Computed values

* Ti2PtNiSi2(010) surface (P2_1/m, no. 11), 3.7 Å thin film: MACE-MPA-0 (machine-learned potential) surface energy 2.13 J/m²
* ordered PtGe0.5Si0.5(010) surface (P2_1/m, no. 11), 3.6 Å thin film: GGA-PBEsol surface energy 1.16 J/m²
* copper indium oxide(11-20) surface (R3m, no. 160), 7.0 Å thin film: r²SCAN (remark: doubtful: it includes the strain energy of another functional's geometry) surface energy 0.77 J/m²
* quartz-type germanium(IV) oxide(0001) surface, 5.8 Å thin film: GGA-PBE surface energy 1.58 J/m²